First-principles data

tetragonal V3W5(110) slab (space group P4/mmm, #123), 10.9 Å thick / PBEsol / near-Fermi-level density of states (DOS, window half-width ≈ 0.2 eV): 0.727 states/eV per atom
monoclinic CaH4SeO6 (space group C2/c, #15), sulfur on the oxygen site (S_O) (next to 2 H and 1 Se), 1 out of 12 / MACE-MPA-0 (machine-learned potential) / energy of substitution: 2.43 eV
orthorhombic Ag2HgSiS4 (space group Pmn2_1, #31) / MS0 / median energy of optical excitations: 5.681 eV
Sc2Bi2Se4TeS (space group C2/m) / r2SCAN+rVV10 / mean interatomic distance between bismuth and its 6 nearest neighbouring atoms: 2.932 angstrom / mean interatomic distance between scandium and its 6 nearest neighbouring atoms: 2.814 angstrom